{"formula": "AuInSe2", "sg": "P3m1", "xc": "DFT-PBE", "mean density of states in a window of roughly ±0.2 eV centred on E_F [states/eV per atom]": 0.190, "avg. Fermi velocity v_F [10⁵ m/s]": 3.777}
{"formula": "TaNb3", "sg": "Fm-3m", "case": "+2% biaxial strain in the (001) plane", "xc": "rSCAN", "mean density of states in a window of roughly ±0.2 eV centred on E_F [states/eV per atom]": 1.405, "avg. Fermi velocity v_F [10⁵ m/s]": 5.383}
{"formula": "GaAlP₂N₄", "sg": "Pmm2, #25", "case": "at the lattice parameters of GaAlB₂N₄", "xc": "PBE+D3(BJ)", "mean density of states in a window of roughly ±0.2 eV centred on E_F [states/eV per atom]": 0.262}
{"formula": "RuIr", "sg": "P-6m2, #187", "xc": "TPSS", "mean density of states in a window of roughly ±0.2 eV centred on E_F [states/eV per atom]": 0.961, "avg. Fermi velocity v_F [10⁵ m/s]": 5.121}
{"formula": "TaNbV₂N₄", "sg": "Pmm2, #25", "case": "(001) biaxial strain, ε_∥ = +3%, ε_⊥ = 0", "xc": "PBE+SOC", "remark": "doubtful", "mean density of states in a window of roughly ±0.2 eV centred on E_F [states/eV per atom]": 0.106}
{"formula": "Mn₂SeTe", "sg": "P-6m2, #187", "case": "biaxially strained by +1.6% in the (0001) plane", "xc": "rev-vdW-DF2", "remark": "doubtful", "mean density of states in a window of roughly ±0.2 eV centred on E_F [states/eV per atom]": 0.106}
{"formula": "ScBiFe2O6", "sg": "P4/mmm", "xc": "DFT-r2SCAN", "mean density of states in a window of roughly ±0.2 eV centred on E_F [states/eV per atom]": 0.476, "spin polarisation in the vicinity of the Fermi level [%]": -56.59, "largest single-site spin moment (m_max) [μ_B]": 2.955}
{"formula": "Mg₃Au", "sg": "P6₃/mmc, #194", "case": "at the lattice parameters of Mg₃Ir", "xc": "LAK", "remark": "doubtful", "mean density of states in a window of roughly ±0.2 eV centred on E_F [states/eV per atom]": 0.269}
{"formula": "K₂AuAlI₆", "sg": "P4/mmm, #123", "case": "4 GPa", "xc": "DFT-PBE", "mean density of states in a window of roughly ±0.2 eV centred on E_F [states/eV per atom]": 0.092}
{"formula": "Ag₄Cu₃Al", "sg": "Pmm2, #25", "case": "biaxially strained by +3% in the (100) plane", "xc": "DFT (LDA)", "mean density of states in a window of roughly ±0.2 eV centred on E_F [states/eV per atom]": 0.319, "energy difference ΔE with respect to the unstrained lattice [meV atom⁻¹]": 14.79, "direction-averaged in-plane stress σ_ip (positive for tension) [GPa]": 5.460}
{"formula": "α-MoB₂", "sg": "P6/mmm, #191", "case": "shear strain of +0.75% between the [0001] and [11-20] directions", "xc": "SCAN", "mean density of states in a window of roughly ±0.2 eV centred on E_F [states/eV per atom]": 0.472, "avg. Fermi velocity v_F [10⁵ m/s]": 6.786, "energy difference ΔE with respect to the unstrained lattice [meV atom⁻¹]": 0.220, "shear stress [GPa]": 1.098}
{"formula": "Ni₃ZnC", "sg": "Pm-3m, #221", "xc": "rSCAN", "mean density of states in a window of roughly ±0.2 eV centred on E_F [states/eV per atom]": 0.797}
{"formula": "TiCrN₂", "sg": "P4/mmm, #123", "case": "biaxially strained by -2.4% in the (110) plane", "xc": "optB86b-vdW", "mean density of states in a window of roughly ±0.2 eV centred on E_F [states/eV per atom]": 0.415, "avg. Fermi velocity v_F [10⁵ m/s]": 4.673, "spin polarisation in the vicinity of the Fermi level [%]": 6.08, "largest single-site spin moment (m_max) [μ_B]": 2.185}
{"formula": "Ga₃AlN₂AsP", "sg": "Cm, #8", "case": "biaxially strained by +0.75% in the (010) plane", "xc": "vdW-DF-cx", "mean density of states in a window of roughly ±0.2 eV centred on E_F [states/eV per atom]": 0.089}
{"formula": "VMoN₂", "sg": "P-6m2, #187", "case": "+1.5% [11-20] uniaxial strain", "xc": "DFT-r2SCAN", "mean density of states in a window of roughly ±0.2 eV centred on E_F [states/eV per atom]": 0.492, "avg. Fermi velocity v_F [10⁵ m/s]": 4.091}
{"formula": "Pt₂Ni₂SiGe₃", "sg": "Pm, #6", "xc": "DFT-PBEsol", "mean density of states in a window of roughly ±0.2 eV centred on E_F [states/eV per atom]": 0.338}